According to r2SCAN, Cu at the Σ5 (001) twist grain boundary in bcc Mo (substituting for Mo 1.4 Å from the boundary plane, one solute atom per 0.99 nm²) (remark: this method missed its lab check) has a solute segregation energy, referenced to a substitutional site in bulk Mo (negative values favour segregation) of -0.51 eV.